When RuSi37 (R3) is calculated with r²SCAN, the density is 2.48 g cm⁻³, the energy relative to competing phases is 70 meV per atom and the cohesive energy (E_coh) is 4.69 eV/atom.
When Ge1 La1 Rh1 (No. 129) is calculated with r²SCAN, the density is 7.90 g cm⁻³, the cohesive energy (E_coh) is 5.35 eV/atom and the density of states at the Fermi level is 0.519 per eV per atom.
When F6 Ga1 Tl1 (No. 148) is calculated with PBEsol, the density is 5.90 g cm⁻³.
We ran r²SCAN on Al3 Os1 (No. 194) and found that its density is 7.31 g cm⁻³, its energy relative to competing phases is 5 meV per atom, its cohesive energy (E_coh) is 5.24 eV/atom and its density of states at the Fermi level is 0.24 per eV per atom.
We ran r2SCAN+rVV10 on O4 Pb1 Si1 (No. 63) and found that its density is 6.56 g cm⁻³ and its cohesive energy (E_coh) is 5.16 eV/atom.
We ran r²SCAN on O6 Re1 Ta1 (No. 4) and found that its density is 7.15 g cm⁻³, its energy relative to competing phases is 6 meV per atom and its cohesive energy (E_coh) is 6.34 eV/atom.
When Al1 Se1 (No. 160) is calculated with r2SCAN+D4, the density is 3.50 g cm⁻³ and the energy relative to competing phases is 9 meV per atom.
When Co1 O4 Sr2 (No. 139) is calculated with r2SCAN+U, the density is 5.38 g cm⁻³ and the density of states at the Fermi level is 0.09 per eV per atom.
We ran r2SCAN+rVV10 on Ag1 Br1 Hg1 Se1 (No. 51) and found that its density is 7.08 g cm⁻³, its energy relative to competing phases is 12 meV per atom and its cohesive energy (E_coh) is 2.37 eV/atom.
We ran r2SCAN+rVV10 on AuCu3-type YIn3 and found that its density is 7.45 g cm⁻³, its energy relative to competing phases is -102 meV per atom, its cohesive energy (E_coh) is 3.62 eV/atom and its density of states at the Fermi level is 0.48 per eV per atom.
We ran r2SCAN+rVV10 on PbTeI2 (P21/m) and found that its density is 5.18 g cm⁻³, its energy relative to competing phases is 117 meV per atom, its cohesive energy (E_coh) is 2.56 eV/atom and its density of states at the Fermi level is 0.18 per eV per atom.
We ran r2SCAN+rVV10 on CsRbPtGe (P21/m) and found that its density is 5.51 g cm⁻³, its energy relative to competing phases is 19 meV per atom, its cohesive energy (E_coh) is 3.26 eV/atom and its density of states at the Fermi level is 0.33 per eV per atom.
When D019 ZrNi3 (No. 194) is calculated with r²SCAN, the density is 8.65 g cm⁻³, the energy relative to competing phases is -33 meV per atom, the cohesive energy (E_coh) is 5.35 eV/atom and the density of states at the Fermi level is 0.33 per eV per atom. As measured, it has a density of 8.3 g/cm³.
We ran r²SCAN on F6 Ni1 Pt1 (No. 148) and found that its density is 6.42 g cm⁻³, its energy relative to competing phases is -86 meV per atom and its cohesive energy (E_coh) is 3.78 eV/atom. In experiments on it, the density is 6.35 g/cm³ (LiSbF6 type, powder).
We ran r²SCAN on Mg1 Nd1 Ni4 (No. 216) and found that its density is 7.74 g cm⁻³, its energy relative to competing phases is -33 meV per atom and its density of states at the Fermi level is 0.56 per eV per atom.
When PbCd2F6 (P-31m) is calculated with r2SCAN+rVV10, the density is 6.14 g cm⁻³, the energy relative to competing phases is 85 meV per atom and the cohesive energy (E_coh) is 3.70 eV/atom.
When Bi4 K3 Te8 (No. 166) is calculated with r²SCAN, the density is 5.71 g cm⁻³, the energy relative to competing phases is 88 meV per atom, the cohesive energy (E_coh) is 2.54 eV/atom and the density of states at the Fermi level is 0.68 per eV per atom.
We ran r2SCAN+rVV10 on Cd1 Cl2 O6 (No. 43) and found that its density is 4.02 g cm⁻³, its energy relative to competing phases is 220 meV per atom and its cohesive energy (E_coh) is 2.64 eV/atom.
When NaBaMgAg (P4/nmm) is calculated with r²SCAN, the density is 3.60 g cm⁻³, the cohesive energy (E_coh) is 2.08 eV/atom and the density of states at the Fermi level is 0.485 per eV per atom.
When Ca2 H6 Ru1 (No. 225) is calculated with r²SCAN, the density is 3.35 g cm⁻³, the energy relative to competing phases is -265 meV per atom and the cohesive energy (E_coh) is 3.43 eV/atom. Experimentally, it has a density of 3.32 g/cm³ (fluorite-type metal lattice).
When Hf2S (P63/mmc) is calculated with r2SCAN+rVV10, the density is 11.22 g cm⁻³, the energy relative to competing phases is -39 meV per atom, the cohesive energy (E_coh) is 6.68 eV/atom and the density of states at the Fermi level is 0.37 per eV per atom. As measured, it has a density of 11 g/cm³ (x-ray).
We ran PBE on La1 Ru4 Y1 (No. 164) and found that its density is 9.47 g cm⁻³, its energy relative to competing phases is 12 meV per atom, its cohesive energy (E_coh) is 6.11 eV/atom and its density of states at the Fermi level is 1.15 per eV per atom.
When 1T-RhTe2 (No. 164) is calculated with r²SCAN, the density is 8.02 g cm⁻³, the energy relative to competing phases is 35 meV per atom, the cohesive energy (E_coh) is 3.76 eV/atom and the density of states at the Fermi level is 0.55 per eV per atom. As measured, it has a density of 8.26 g/cm³ (X-ray density).
We ran r²SCAN on scheelite-type CaSeO4 and found that its density is 4.09 g cm⁻³, its energy relative to competing phases is -111 meV per atom and its cohesive energy (E_coh) is 4.48 eV/atom. When it is measured, the density is 3.93 g/cm³ (tetragonal).
When O2 Pd1 (No. 164) is calculated with rev-vdW-DF2, the density is 6.65 g cm⁻³ and the energy relative to competing phases is 16 meV per atom. Measurements on O2 Pd1 (rutile, P42/mnm) find a density of 7.44 g/cm³ (powder, pycnometric).
We ran r²SCAN on Cd1 K6 O4 (No. 186) and found that its density is 3.18 g cm⁻³, its energy relative to competing phases is -28 meV per atom and its cohesive energy (E_coh) is 2.86 eV/atom.
When K1 N2 V1 (No. 129) is calculated with r²SCAN, the density is 3.38 g cm⁻³, the energy relative to competing phases is 41 meV per atom and the cohesive energy (E_coh) is 4.68 eV/atom.
When F3 Li1 Sr1 (No. 221) is calculated with r²SCAN, the density is 4.53 g cm⁻³ and the cohesive energy (E_coh) is 4.97 eV/atom.
We ran r²SCAN on SrBeSi2N4 (P-62c) and found that its density is 3.60 g cm⁻³, its energy relative to competing phases is -49 meV per atom and its cohesive energy (E_coh) is 5.70 eV/atom.
We ran r²SCAN on CaAcPtGe (Amm2) and found that its density is 8.25 g cm⁻³, its cohesive energy (E_coh) is 4.74 eV/atom and its density of states at the Fermi level is 0.478 per eV per atom.
When La1 Pd3 Se4 (No. 223) is calculated with r2SCAN+rVV10, the density is 7.35 g cm⁻³, the energy relative to competing phases is -1 meV per atom, the cohesive energy (E_coh) is 4.53 eV/atom and the density of states at the Fermi level is 0.41 per eV per atom.
We ran r2SCAN+rVV10 on BaCeAs2 (R-3m) and found that its density is 5.78 g cm⁻³, its energy relative to competing phases is 26 meV per atom and its cohesive energy (E_coh) is 4.66 eV/atom.